{"compound": "Hg2Be3Se5", "space_group": "#160", "method": "SevenNet-0 (machine-learned potential)", "remark": "without LO-TO splitting", "top zone-centre optical mode [cm-1]": 526}
{"compound": "Zr3Ga3Al2", "space_group": "#47", "method": "HSE06", "remark": "without LO-TO splitting", "top zone-centre optical mode [cm-1]": 313}
{"compound": "CsNa2Cl3", "space_group": "#164", "method": "HSE06", "remark": "without LO-TO splitting", "top zone-centre optical mode [cm-1]": 211}
{"compound": "As2O2Te", "space_group": "#139", "method": "PBEsol", "remark": "without LO-TO splitting", "top zone-centre optical mode [cm-1]": 394}
{"compound": "TaNi6Sb", "space_group": "#123", "method": "MACE-MPA-0 (machine-learned potential)", "remark": "without LO-TO splitting", "top zone-centre optical mode [cm-1]": 236}
{"compound": "Ca2LaPt2PdCd3", "space_group": "#38", "method": "PBEsol", "remark": "without LO-TO splitting", "top zone-centre optical mode [cm-1]": 189}
{"compound": "Zr4TiRuN6", "space_group": "#38", "method": "PET-OMat-S (machine-learned potential)", "remark": "without LO-TO splitting", "top zone-centre optical mode [cm-1]": 681}
{"compound": "titanium(IV) telluride (TiTe2)", "system": "two-dimensional crystal", "method": "PET-OMat-S (machine-learned potential)", "remark": "without LO-TO splitting", "top zone-centre optical mode [cm-1]": 254}